Simulation summary

bare Ta(110) substrate, ordered monolayer of the sulfonic acid C10H5F17O3S (R-SO3H → RSO3* + ½ H2, R = 1H,1H,2H,2H-perfluorodecyl), coverage 2.61 molecules nm⁻², 1 per surface cell | optB88-vdW on rev-vdW-DF2 geometries (remark: this kind of calculation missed its lab check; such changes were mostly too negative; noisy by about 0.05 eV) | coating-induced work function change -1.71 eV
OH-terminated α-cristobalite SiO<sub>2</sub>(101), 4.9 single SiOH/nm², reaction Fe(CO)5 → Fe(CO)4* + CO (neutral ligand's displacement), cell cross-section 1.63 nm² parallel to the surface | ωB97M-V//r2SCAN+rVV10 (remark: not checked against measurements) | barrier height referenced to the adsorbed state 1.65 eV | transition-state energy relative to the separated reactants 1.10 eV | reverse barrier from the adsorbed products 0.59 eV | ΔE‡_overall, largest rise from any state to a subsequent one, desorption step included 1.65 eV
gas-phase ligand exchange between RhH<sub>2</sub>F<sub>4</sub> and SiH<sub>4</sub> to form RhH<sub>3</sub>F<sub>3</sub> and SiH<sub>3</sub>F | PBE0-D3(BJ)//ωB97X-D3(BJ) (remark: not checked against measurements; a species has a lower, rearranged form; a species is a high-lying quartet, not what would really form) | Δ<sub>r</sub>H(298 K) -248.4 kJ mol⁻¹
adsorbate-free Pt(111), reaction Cl* + H* → HCl (ligand's removal by adsorbed hydrogen; following HCl → Cl* + H*), cell cross-section 1.07 nm² parallel to the surface | transition-state theory on RPBE//r2SCAN+rVV10 (remark: not checked against measurements; its electronic state is in doubt; the products lie above the transition state) | base-10 logarithm of the rate constant (s⁻¹) at 100 °C, with the start of the path as the reference state 8.1 | base-10 logarithm of the rate constant (s⁻¹) at 200 °C, with the start of the path as the reference state 9.3 | base-10 logarithm of the rate constant (s⁻¹) at 300 °C, with the start of the path as the reference state 10.1 | base-10 logarithm of the rate constant (s⁻¹) at 400 °C, with the start of the path as the reference state 10.6